Crystal & Symmetry & Case & Theory & Donor depth below E$_{c}$ [eV] & Deepest defect level measured from the nearest band edge [eV] & Acceptor CTL w.r.t. VBM [eV] & E$_{f}$(H_i⁺, E$_{F}$ = E$_{VBM}$) [eV] \\
\hline
ScCu$_{2}$YTe$_{2}$Se$_{2}$ & P2$_{1}$/m & H interstitial (H$_{\mathrm{i}}$) & r2SCAN, against HSE06's band edges & 0.76 & 0.26 & 0.26 & 1.57 \\